SCAN0 predicts that Sb$_{2}$ScAlO$_{6}$ in R3m, rhombohedral (remark: doubtful: it includes the strain energy of another functional's geometry) has an energy relative to the composition-weighted average of SbAlO$_{3}$ and SbScO$_{3}$ in their R3m forms of 17.17 meV per atom.